Computed values

## In4P3Cl3 in Cm, monoclinic
LDA results
average DOS within approximately ±0.2 eV of the Fermi level: 0.153 states/eV per atom

## Cd2STe in P3m1, +3% biaxial strain in the (0001) plane
PET-OMat-S (machine-learned potential) results
remark: without LO-TO splitting
maximum zone-center phonon frequency (no LO-TO splitting): 236 1/cm

## SnSSe, sheet
PBEsol results
remark: doubtful
valence band maximum below the vacuum level: 6.31 eV

## AgCu2Al in Imm2, orthorhombic, uniaxial strain ε = -2.4% along [001]
PBEsol results
distance from silver to the furthest atom in its first coordination sphere: 2.788 Å
average transverse strain: 1.132 %

## Sc2GaAlO6 in R3, +3% biaxial strain in the (0001) plane
PBEsol results
out-of-plane strain ε_⊥ for the (0001) orientation: -2.285 %

## P, sheet, -1.6% biaxial strain in its plane
PBE results
E_strained − E_unstrained: 5.285 meV per atom
mean normal membrane stress (tension positive): -1.407 N/m

## SbRb3 in Fm-3m, cubic, using the SbK3 cell parameters
HSE06@PBE results
computed smallest direct gap: 1.850 eV
measured: SbRb3 (cubic, Li3Bi type, Fm-3m): band gap = 1.0 eV (p-type)

## HfNb2TiO8 in Cmm2, orthorhombic, +4.5% (010) biaxial strain, out-of-plane dimension fixed
PBEsol results
spin polarization near E_F: 62.57 %
largest local spin magnetic moment μ_spin: 0.780 Bohr magnetons
E_strained − E_unstrained: 72.39 meV per atom
average of the two in-plane principal stresses (tension taken as positive): 19.39 GPa

## PbCdS2 in P3m1, trigonal, at 2 gigapascals
PBEsol results
volume per atom: 27.9 Å³ per atom

## TiSn2Si3O12 in P2, monoclinic, (100)-plane biaxial strain: +1%
PBEsol results
lattice constant a: 5.721 Å
b: 5.159 Å
lattice parameter c: 9.367 Å
mass density: 3.374 g/cm³
average nearest-neighbor distance: 1.692 Å
min. Ti–1NN distance: 1.797 Å

## HfSiC2 in P3m1, trigonal
r2SCAN results
mass density: 7.361 g/cm³
average nearest-neighbor distance: 1.889 Å
lattice constant a: 3.226 Å
lattice parameter c: 17.32 Å
average distance from the Hf site to the atoms in its nearest-neighbour shell: 2.337 Å

## Mn3IrN in P-4m2
PBEsol results
computed VBM–CBM gap: 0.00 eV

## SrPbZr2O6 in I-42m, tetragonal, +3% (001) biaxial strain, out-of-plane dimension fixed
mBJ results
hole effective mass m_h* harmonically averaged over directions: 1.971 m_e

## CeLaTa2Se2 in P4mm, tetragonal
LDA results
average DOS within approximately ±0.2 eV of the Fermi level: 1.363 states/eV per atom

## ZnAuCu in Imma, orthorhombic
PET-MAD-S 1.6 (machine-learned potential) results
incompressibility: 113 GPa

## Ru2Pd2GeSi3 in Pm, monoclinic
LAK results
average DOS within approximately ±0.2 eV of the Fermi level: 0.238 states/eV per atom

## PbSi5C6 in Cm
PBE results
hole effective mass m_h* harmonically averaged over directions: 0.519 m_e

## Sc5InN6 in Cmmm, orthorhombic
LDA results
remark: doubtful: the gap is so narrow that the bands may be inverted
hole effective mass m_h* harmonically averaged over directions: 0.331 m_e

## ordered Sn0.5Ge0.5F4 in C2/m, monoclinic
PBE+D3(BJ) results
lattice constant a: 9.236 Å
b: 4.008 Å
lattice parameter c: 7.945 Å
mass density: 4.280 g/cm³
average nearest-neighbor distance: 1.858 Å
lattice parameter β (conventional cell): 115.1 deg

## GeSiSb2 in R3m
optB88-vdW results
remark: doubtful: it includes the strain energy of another functional's geometry
enthalpy of formation: 0.27 eV per atom

## GaAl2P3 in I-4m2, tetragonal
LDA (VWN) results
remark: doubtful
conduction-band effective mass: 0.33 m_e

## MoN in P63/mmc, hexagonal, uniaxial strain ε = +1.6% along [0001]
r2SCAN results
remark: doubtful: the average over energy may be far from the value at the Fermi level itself, and can even change the other way
average DOS within approximately ±0.2 eV of the Fermi level: 0.367 states/eV per atom

## In5PSb4 in R3m, -2.25% uniaxial strain along [0001]
PBEsol results
remark: doubtful
average DOS within approximately ±0.2 eV of the Fermi level: 0.052 states/eV per atom

## Sr2IrVO6 in I4/m, tetragonal
PET-OMat-S (machine-learned potential) results
volume per atom: 12.2 Å³ per atom